Calculations on the antipolar Pbca phase of HfO2 with Y substituted on 6.25% of the cation sites and 1.56% of the O sites vacant for charge compensation (clamped to the polar phase's (001) plane at +1% biaxial strain, in its own lowest orientation, one quasi-random Hf30Y2O63 cell) with r²SCAN+rVV10 (remark: not checked against measurements) yield an energy relative to the polar Pca21 film of -18.0 meV per formula unit.
Calculations on tetragonal P42/nmc ZrO2 with La and Ta substituting 6.25% and 6.25% of the cations, respectively (clamped to the polar phase's (001) plane at -2% biaxial strain, in its own lowest orientation, one quasi-random Zr28La2Ta2O64 cell) with r²SCAN+rVV10 (remark: this method missed its lab check) yield an energy relative to the polar Pca21 film of -7.0 meV per formula unit.
With r2SCAN, we obtain for polar orthorhombic Hf0.5Zr0.5O2 (space group 29) with cation-site Gd at 12.5% and compensating O vacancies on 3.12% of the O sublattice (clamped to the polar phase's (111) plane at -2% biaxial strain, in its own lowest orientation, one quasi-random Hf14Zr14Gd4O62 cell) (remark: not checked against measurements) an energy relative to the polar Pca21 film of -0.1 meV per formula unit.
Calculations on La-doped tetragonal (P42/nmc) HfO2 with La on 6.25% of cation sites and compensating vacancies on 1.56% of O sites (clamped to the polar phase's (111) plane at +3% biaxial strain, in its own lowest orientation, one quasi-random Hf30La2O63 cell) with PBEsol (remark: the same calculation in r2SCAN+rVV10 missed its lab check; the tetragonal cell is distorted, and is tetragonal only on average) yield an energy relative to the polar Pca21 film of -7.2 meV per formula unit.
With LDA, we obtain for polar orthorhombic HfO2 (space group 29) with cation-site Gd at 6.25% and compensating O vacancies on 1.56% of the O sublattice (clamped to the polar phase's (001) plane at -2% biaxial strain, in its own lowest orientation, one quasi-random Hf30Gd2O63 cell) (remark: not checked against measurements) an energy relative to the polar Pca21 film of -24.7 meV per formula unit.
Calculations on Ga-doped tetragonal (P42/nmc) ZrO2 with Ga on 6.25% of cation sites and compensating vacancies on 1.56% of O sites (clamped to the polar phase's (001) plane at -3% biaxial strain, in its own lowest orientation, one quasi-random Zr30Ga2O63 cell) with r2SCAN (remark: the same calculation in r2SCAN+rVV10 missed its lab check) yield an energy relative to the polar Pca21 film of -35.5 meV per formula unit.
With r²SCAN+rVV10, we obtain for non-polar orthorhombic (Pbcn) HfO2 with Sc on 6.25% of the cation sites and compensating vacancies on 1.56% of the O sites (clamped to the polar phase's (111) plane at +3% biaxial strain, in its own lowest orientation, one quasi-random Hf30Sc2O63 cell) (remark: not checked against measurements) an energy relative to the polar Pca21 film of 42.5 meV per formula unit.